First-principles data

1. Ruddlesden–Popper bilayer strontium ruthenate(110) slab (Ccce), terminated by O (out of SrO2), with SrO (out of SrO2) and O beneath: r2SCAN direction-averaged surface stress (tensile positive) 0.9 N/m
2. Pt4La3(10-11) slab (R-3), terminated by a half layer of Pt, with Pt and La beneath: r2SCAN direction-averaged surface stress (tensile positive) 1.3 N/m
3. Ga4NiCa(010) slab (Cmcm), terminated by a half layer of Ga, with Ga beneath: r2SCAN direction-averaged surface stress (tensile positive) 0.0 N/m
4. WTaO4(111) slab (Cmmm), terminated by 2 O, with TaW beneath: r²SCAN+U direction-averaged surface stress (tensile positive) 1.4 N/m
5. Ag4Sc3(110) slab (I4/mmm), Ag4Sc3-terminated, with Ag4Sc3 beneath: r2SCAN direction-averaged surface stress (tensile positive) 1.0 N/m
6. AgCsF3(100) slab (I4/mcm), F-terminated, with CsAgF beneath: r2SCAN direction-averaged surface stress (tensile positive) 0.1 N/m
7. VTi3C2(110) slab (Imma), terminated by a half layer of C, with Ti beneath: r2SCAN direction-averaged surface stress (tensile positive) 0.2 N/m
8. MgPd3Al2 (P4/mmm), (100) surface, ending in half a plane of MgAl2 over 3 Pd: r2SCAN direction-averaged surface stress (tensile positive) 1.5 N/m
9. Mo3TiN4(110) slab (Pm-3m), terminated by a half layer of Mo2N2, with TiMoN2 beneath: r2SCAN direction-averaged surface stress (tensile positive) 4.5 N/m
10. K2MoO4 (C2/m), (001) surface, ending in O over O and K: r2SCAN direction-averaged surface stress (tensile positive) 0.4 N/m
11. AlZn2AgTe4(101) slab (I-42m), terminated by a half layer of Ag, with Te beneath: r²SCAN+rVV10 direction-averaged surface stress (tensile positive) 0.0 N/m
12. Sr2CoZnN (P4/mmm), (110) surface, ending in half a plane of Sr over CoZnN: r2SCAN direction-averaged surface stress (tensile positive) 0.8 N/m
13. InY3O(010) slab (Ama2), In-terminated, with 3 Y beneath: r²SCAN+rVV10 direction-averaged surface stress (tensile positive) 0.4 N/m
14. Sn5Se7(010) slab (C2/m), Sn5Se7-terminated, with Sn5Se7 beneath: r²SCAN+rVV10 direction-averaged surface stress (tensile positive) 0.8 N/m
15. In3Bi3S8(0001) slab (R-3m), terminated by a half layer of In, with In and 4 S beneath: r²SCAN+rVV10 direction-averaged surface stress (tensile positive) 1.0 N/m
16. Pt2Ni(103) slab (I4/mmm), Pt2Ni-terminated, with Pt2Ni beneath: r2SCAN direction-averaged surface stress (tensile positive) 3.4 N/m